Calculated properties

reaction Ir(hfac)(CO)2* → Ir(CF3C(O)CC(CF3)O)(CO)2* + H* on Ir(211) precovered with 1.1 hfac per nm², 1.82 nm² cell, hfac: hexafluoroacetylacetonate; rev-vdW-DF2 (remark: this method missed its lab check on clean surfaces' barriers); activation barrier relative to the adsorbed reactant 1.43 eV; energy of the activated complex relative to the reactant in the gas phase -2.50 eV; transition-state destabilisation relative to the clean surface, both energies referenced to the gas (positive = less stable) 0.13 eV
Rh(hfac)(CO)₂* → Rh(hfac)(CO)* + CO* step on a rhodium(111) surface precovered with 7.6 oxygen atoms per nm², 1.57 nm² cell, hfac: hexafluoroacetylacetonate; RPBE//rev-vdW-DF2 (remark: the layer rearranges into a higher form than its reference, and a lower one may exist; the layer has a lower arrangement that the search missed; the search may have missed a lower arrangement of the layer; the reactant is unbound in this method, so this means little); activation barrier relative to the adsorbed reactant 0.63 eV
reaction Ru(Me-amd)2(CO)2* → Ru(Me-amd)2(CO)* + CO* on Ru(0001) precovered with 10.1 H per nm², 1.59 nm² cell, Me-amd: N,N'-dimethylacetamidinate; optB88-vdW//rev-vdW-DF2 (remark: the same calculation in rev-vdW-DF2 missed its lab check on clean surfaces' barriers; the search may have missed a lower arrangement of the layer); activation barrier relative to the adsorbed reactant 0.43 eV; energy of the activated complex relative to the reactant in the gas phase -3.13 eV
decomposition of adsorbed Ru(cyclo[CCHCHCHCHCH]) to an adsorbed ruthenium atom and adsorbed cyclo[CCHCHCHCHCH] on the RuAl(110) surface terminated by both aluminum and ruthenium; r2SCAN+rVV10//rev-vdW-DF2 (remark: the same calculation in rev-vdW-DF2 missed its lab check; an adsorbate's ring lies on the surface, and has nearly left its metal; the saddle has no imaginary mode on a rigid slab; the slab's lower magnetic state isn't used); activation barrier relative to the adsorbed reactant 1.41 eV
bond scission CH₃CH(CH₃)OH(a) → CH₃CH(CH₂)OH(a) + H(a) on Mo(110) with an ethylbenzene adlayer of 1.7 molecules/nm², 1.75 nm² cell, PhEt: ethylbenzene; RPBE//rev-vdW-DF2 (remark: the search may have missed a lower arrangement of the layer; the reactant is unbound in this method, so this means little); activation barrier relative to the adsorbed reactant 0.89 eV
reaction AlH2(Me-amd)* → AlH2* + Me-amd* on Al/Cu-terminated θ-CuAl2(101), Me-amd: N,N'-dimethylacetamidinate; optB88-vdW//rev-vdW-DF2 (remark: the same calculation in rev-vdW-DF2 missed its lab check); activation barrier relative to the adsorbed reactant 0.37 eV; energy of the activated complex relative to the reactant in the gas phase -1.25 eV